ordered AlAs0.75P0.25 (P-43m, cubic); PBE0 (remark: doubtful: it includes the strain energy of another functional's geometry); mixing energy relative to AlAs and AlP in the F-43m structure 6.222 meV per atom